Crystal & Space group & Case & Functional & Remark & Result \\
\hline
NaCa3Ta4N8 & R-3m & - & BEEF-vdW & - & density of states within about 0.4 eV of the Fermi level 0.303 states/eV per atom \\
Hf2Zr2CN(100) surface & Cmmm, orthorhombic & 7.5-Å-thick slab & r2SCAN+SOC & doubtful: it includes the strain energy of another functional's geometry & surface energy 2.21 J/m2 \\
NbRu4CuAl4(010) surface & Amm2, orthorhombic & 4.2-Å-thick slab & r²SCAN & - & surface energy 2.30 J/m2 \\
NaMgIrH6 & F-43m, cubic & neutral sodium-on-magnesium antisite, 36-atom host supercell, chemical potentials taken from the elemental phases & HSE06 & doubtful: it includes the strain energy of another functional's geometry & formation energy 2.92 eV \\
Zr2AuAl2 & C2/m, monoclinic & palladium substituting for gold, 25% Pd doping & PBEsol & - & density of states within about 0.4 eV of the Fermi level 0.668 states/eV per atom \\
MoIr & - & (110) thin film, ~10 Å thick ({100} of the parent cubic lattice), outermost Ir replaced by Co & vdW-DF & - & density of states within about 0.2 eV of the Fermi level 1.093 states/eV per atom; spin polarisation near the Fermi level -16.80 % \\
Co3Ge2(10-11) surface & R-3m, rhombohedral & 8.3-Å-thick slab & r²SCAN & - & density of states within about 0.2 eV of the Fermi level 0.643 states/eV per atom; spin polarisation near the Fermi level -23.85 %; largest spin moment on one atom 1.876 μB \\
Hg2Zn4S2TeSe3 & Cm, monoclinic & - & PBEsol & - & energy of mixing from HgZn2SSe2 and HgZn2STe2 in the P3m1 structure 0.789 meV/atom \\